Computed values

Calculations on the (11-20) surface of Sr2MgZn (R3m) (9.5 Å film) with HSE06 hybrid DFT yield a density of states within about 0.2 eV of the Fermi level of 0.860 states/eV per atom.

Calculations on TlInSe (C2/m) with r2SCAN meta-GGA yield a density of states within about 0.2 eV of the Fermi level of 0.154 states/eV per atom.

With r2SCAN meta-GGA, we obtain for AgCu2 (I4/mmm) a density of states within about 0.2 eV of the Fermi level of 0.273 states/eV per atom and a mean Fermi velocity of 10.88 10⁵ m/s.

With HSEsol, we obtain for the VIr8(110) surface (I4/mmm) (11.4 Å film) a density of states within about 0.2 eV of the Fermi level of 0.835 states/eV per atom.

With HSE06 hybrid DFT, we obtain for the Mg2ZnSi(010) surface (Amm2) (9.7 Å film) (remark: doubtful) a density of states within about 0.2 eV of the Fermi level of 0.278 states/eV per atom.

With GGA-PBEsol, we obtain for the BaPdP(11-20) surface (P-6m2) (4.2 Å film) (remark: doubtful) a density of states within about 0.2 eV of the Fermi level of 1.078 states/eV per atom.

Calculations on a (010) thin film of Sc3As2S (about 8 Å thick) with GGA-PBEsol yield a density of states within about 0.2 eV of the Fermi level of 0.283 states/eV per atom.

Calculations on the HfZrTi2As2(100) surface (I4mm) (5.6 Å film) with r2SCAN meta-GGA yield a density of states within about 0.2 eV of the Fermi level of 1.257 states/eV per atom.

Calculations on Pd2Ni (I4/mmm) with GGA-PBEsol yield a density of states within about 0.2 eV of the Fermi level of 1.507 states/eV per atom, a mean Fermi velocity of 2.920 10⁵ m/s, a spin polarisation near the Fermi level of -70.98 %, a shear modulus (Hill average) of 75.53 GPa, a Young's modulus (Hill average) of 201.9 GPa and an elastic constant C11 of 307.3 GPa.

Calculations on SrLaIr2Ge4 (Amm2) with v2-sregTM yield a density of states within about 0.2 eV of the Fermi level of 0.482 states/eV per atom.

Calculations on a (110) film of Sr2Cu (about 8 Å thick, with Mg for the outermost Cu) with HSE06 hybrid DFT yield a density of states within about 0.2 eV of the Fermi level of 1.046 states/eV per atom.

Calculations on Nb4AuSiC2 (P-6m2) with BEEF-vdW yield a density of states within about 0.2 eV of the Fermi level of 0.558 states/eV per atom.

Calculations on the TaAu5(110) surface (P4/mmm) (4.1 Å film) with DFT-LDA yield a density of states within about 0.2 eV of the Fermi level of 0.578 states/eV per atom.

Calculations on the LaAg2Si2(100) surface (I4/mmm) (4.3 Å film) with GGA-PBEsol yield a density of states within about 0.2 eV of the Fermi level of 0.413 states/eV per atom.

Calculations on a (11-20) thin film of YPd2Sb (about 11 Å thick (on the ordered crystal's own axes), with Ag for the outermost Pd) with r2SCAN meta-GGA yield a density of states within about 0.2 eV of the Fermi level of 0.450 states/eV per atom.

With GGA-PBEsol, we obtain for the SrCuAsF(101) surface (P4/nmm) (11.0 Å film) a density of states within about 0.2 eV of the Fermi level of 0.402 states/eV per atom.